Calculated properties

PBEsol gives orthorhombic Cd2 Cu1 Mg1 (Fmmm) a density of states within about 0.4 eV of the Fermi energy of 0.281 states/eV per atom.

r²SCAN predicts that a neutral Cr vacancy (VCr) (site 1 of 4) in trigonal Cr8 Ga1 Ta3 (P3m1) (36-atom cell) has a density of states within about 0.4 eV of the Fermi energy of 0.774 states/eV per atom.

WC predicts that trigonal Fe1 Nb6 Sn2 (P31m) has a density of states within about 0.4 eV of the Fermi energy of 0.804 states/eV per atom.

r2SCAN+rVV10 gives hexagonal Cr1 Ni5 (P-62m) a density of states within about 0.4 eV of the Fermi energy of 1.197 states/eV per atom, a spin polarisation near the Fermi level of -20.80 % and a maximum atom-resolved spin moment of 2.452 Bohr magnetons.

r2SCAN+SOC gives a substitutional Sn impurity at the Te site (SnTe) in 1T-PtTe2 (8.33% Sn) a density of states within about 0.4 eV of the Fermi energy of 0.311 states/eV per atom.

HSE06 gives tetragonal Al1 Cu1 Pd1 Zn1 (P4mm) a density of states within about 0.4 eV of the Fermi energy of 0.224 states/eV per atom.

r2SCAN-L gives TiCo (Pm-3m) a density of states within about 0.4 eV of the Fermi energy of 0.789 states/eV per atom, a spin polarisation near the Fermi level of 51.19 % and a maximum atom-resolved spin moment of 1.046 Bohr magnetons.

N12 predicts that tetragonal B2 P1 V5 (I4/mcm) has a density of states within about 0.4 eV of the Fermi energy of 0.407 states/eV per atom.

vdW-DF-cx gives tetragonal Au1 C1 Ir1 Sr2 (P4/mmm) a density of states within about 0.4 eV of the Fermi energy of 0.346 states/eV per atom.

SG4 predicts that Lu substituting for Y in Mg3Y2Cu (R-3m) (1 in 8) has a density of states within about 0.4 eV of the Fermi energy of 0.931 states/eV per atom.

r2SCAN+rVV10 predicts that neutral interstitial Sn (Sn_i) in orthorhombic Mg4 Sn3 (Immm) (35-atom cell) has a density of states within about 0.4 eV of the Fermi energy of 0.345 states/eV per atom.

r2SCAN+D3(BJ) gives C substituting for N (next to 2 Ti and 4 Zr) in HfZr4TiN6 (Pm) (1 in 12) a density of states within about 0.4 eV of the Fermi energy of 0.322 states/eV per atom.

PBEsol gives a substitutional S impurity at the Cu site (SCu) (2-fold site) in paramelaconite (Cu4O3) (1 in 16) (remark: doubtful: it relaxed to a cell whose proportions differ from the given one's by over 8%) a density of states within about 0.4 eV of the Fermi energy of 0.505 states/eV per atom, a spin polarisation near the Fermi level of 1.32 %, a net spin magnetic moment per cell of 1.191 Bohr magnetons and a maximum atom-resolved spin moment of 0.310 Bohr magnetons.

optPBE-vdW predicts that neutral interstitial W (W_i) in hexagonal Mo1 S8 V2 W1 (P-6m2) (36-atom cell) has a density of states within about 0.4 eV of the Fermi energy of 0.329 states/eV per atom, a spin polarisation near the Fermi level of -10.30 %, a net spin magnetic moment per cell of 2.251 Bohr magnetons and a maximum atom-resolved spin moment of 0.703 Bohr magnetons.

HISS gives Ag substituting for Co (12-fold site) in Co2Al5 (P63/mmc) (1 in 8) a density of states within about 0.4 eV of the Fermi energy of 0.204 states/eV per atom.

r²SCAN gives orthorhombic Hf1 Nb1 O8 Ti2 (C222) a density of states within about 0.4 eV of the Fermi energy of 0.375 states/eV per atom, a spin polarisation near the Fermi level of 63.98 % and a maximum atom-resolved spin moment of 0.309 Bohr magnetons.

r2SCAN+SOC predicts that a substitutional Zr impurity at the Ca site (ZrCa) in tetragonal Ca1 Ge2 Rh2 (I4/mmm) (1 in 5) has a density of states within about 0.4 eV of the Fermi energy of 0.398 states/eV per atom.

BEEF-vdW gives ZnGa8Al2 (Cmmm) a density of states within about 0.4 eV of the Fermi energy of 0.379 states/eV per atom.

r2SCAN+D3(BJ) predicts that Cl substituting for Se (next to 3 W) in TaWS2Se2 (R3m) (1 in 8) (remark: doubtful: the average over energy may be far from the value at the Fermi level itself, and can even change the other way) has a density of states within about 0.4 eV of the Fermi energy of 0.380 states/eV per atom.

PBEsol predicts that neutral antisite Ca on the Y sublattice (CaY) in cubic Ag1 Ca1 Cu1 Y1 (F-43m) (32-atom cell) has a density of states within about 0.4 eV of the Fermi energy of 0.686 states/eV per atom.

r²SCAN predicts that orthorhombic Fe3 Ni1 Ti4 (Pmmm) has a density of states within about 0.4 eV of the Fermi energy of 0.717 states/eV per atom.

HISS predicts that a substitutional Mg impurity at the Zn site (MgZn) (site 3 of 3) in monoclinic Ca2 Sr1 Zn9 (C2/m) (1 in 27) has a density of states within about 0.4 eV of the Fermi energy of 0.339 states/eV per atom.

SG4 gives a neutral Ti vacancy (VTi) in rhombohedral Al1 Mo4 Ti1 W2 (R-3m) (32-atom cell) a density of states within about 0.4 eV of the Fermi energy of 0.875 states/eV per atom.

WC gives cubic Lu4 N1 O3 (Pm-3m) a density of states within about 0.4 eV of the Fermi energy of 0.311 states/eV per atom.

v2-sregTM predicts that tetragonal Ir1 La1 N1 Si1 (P4/nmm) has a density of states within about 0.4 eV of the Fermi energy of 0.328 states/eV per atom.

HISS predicts that a substitutional Pd impurity at the Cu site (PdCu) (site 1 of 2) in hexagonal Cu6 Ga1 In1 (P-6m2) (1 in 36) has a density of states within about 0.4 eV of the Fermi energy of 0.225 states/eV per atom.

SG4 gives orthorhombic Nb4 Ni3 Pt1 (Fmm2) a density of states within about 0.4 eV of the Fermi energy of 0.980 states/eV per atom.

LDA gives Hf3Ta2S5Se5 (P3m1) a density of states within about 0.4 eV of the Fermi energy of 0.339 states/eV per atom.

HSE12 predicts that trigonal C2 Hf3 Mo1 Si2 (P3m1) has a density of states within about 0.4 eV of the Fermi energy of 0.225 states/eV per atom.

PBEsol gives P substituting for As (site 2 of 2) in Cs2Mo3As3 (P-6m2) (1 in 12) a density of states within about 0.4 eV of the Fermi energy of 0.554 states/eV per atom.

rMS-RPBEl gives orthorhombic Mg5 Sb1 (Cmmm) a density of states within about 0.4 eV of the Fermi energy of 0.394 states/eV per atom.

r²SCAN predicts that a neutral Si-on-Zn antisite (site 2 of 3) in La2Zn4Al3Si (P-4m2) (40-atom cell) has a density of states within about 0.4 eV of the Fermi energy of 0.259 states/eV per atom.